Calculated properties

| Formula | Symmetry | System | Method | Shortest distance from C to the nearest C [Å] | Shortest distance from C to the nearest Si [Å] | Shortest distance from C to the nearest Ni [Å] | Shortest distance from Si to the nearest Si [Å] | Shortest distance from Si to the nearest Ni [Å] | Shortest distance from Ni to the nearest Ni [Å] |
|---|---|---|---|---|---|---|---|---|---|
| dinickel silicide | No. 62 | randomly distributed C interstitials, 6.2 per 100 lattice sites | DFT (PBEsol) | 3.65 | 1.82 | 1.90 | 2.86 | 2.23 | 2.44 |